- chalcopyrite CuBS₂, (103) facet, S-terminated, with B beneath, from the bulk band edges: DFT-HSE06 electron affinity 3.99 eV
- Sr₂MnMoO₆ (I4/m), (100) facet, terminated by a half-occupied layer of O, with a half-occupied layer of O and Sr₂MnMoO₂ beneath, from the bulk band edges: r2SCAN+U electron affinity 3.48 eV
- ZnO (F-43m), (100) facet, terminated by a half-occupied layer of Zn, with O beneath, from the bulk band edges: DFT-HSE06 electron affinity 3.65 eV; vs measured: ZnO (P63mc): electron affinity 4.35 eV (approximate)
- Sr₂CrN₃ (P-1), (001) facet, N-terminated, with Sr beneath, from the bulk band edges: DFT-HSE06 electron affinity 1.96 eV
- Pr₂Ti₂O₅S₂ (I4/mmm), (107) facet, S-terminated, with PrO, Ti, S, O, O, O, PrO and Ti beneath, from the bulk band edges: DFT-r2SCAN (remark: 4f levels left out) electron affinity 5.39 eV
- wurtzite BP, (11-20) facet, BP-terminated, with BP beneath, from the bulk band edges: DFT-r2SCAN electron affinity 3.78 eV
- CH₃NH₃AsO₂·H₂O (P2₁), (001) facet, H-terminated, with 2 H (out of 3 H) and C beneath, from the bulk band edges: r2SCAN+rVV10 electron affinity 0.32 eV
- Al2GeTe (I-42d), (001) surface, ending in half a plane of Al over GeTe, from the bulk band edges: r2SCAN+rVV10 electron affinity 3.79 eV
- wurtzite GaP (P63mc), (11-20) surface, ending in GaP over GaP, from the bulk band edges: DFT-r2SCAN electron affinity 3.61 eV; vs measured: GaP (cubic, F-43m): electron affinity 4 eV
- Mn(PO₄)F (P-1), (10-1) facet, O-terminated, with PO beneath, from the bulk band edges: r2SCAN+U electron affinity 7.60 eV
- skutterudite IrP₃, (110) facet, P-terminated, with 2 P beneath, from the bulk band edges: DFT-r2SCAN electron affinity 4.12 eV
- Ba₂Sc₂O₅ (C2/c), (10-1) facet, ScO-terminated, with O beneath, from the bulk band edges: DFT-r2SCAN electron affinity 1.63 eV
- MgGe₂O₅ (P-1), (110) facet, O-terminated, with O, O and O beneath, from the bulk band edges: DFT-r2SCAN electron affinity 4.48 eV
- TiSn₃O₈ (Immm), (011) facet, terminated by 2 O, with 2 Sn beneath, from the bulk band edges: DFT-r2SCAN electron affinity 5.88 eV
- CsSH (I4/m), (211) surface, ending in H over Cs2S2, from the bulk band edges: r2SCAN+rVV10 electron affinity 0.84 eV
- Mg2Sn2AsP3 (C2), (11-1) surface, ending in MgSnAsP over MgSnP2, from the bulk band edges: DFT-HSE06 electron affinity 3.91 eV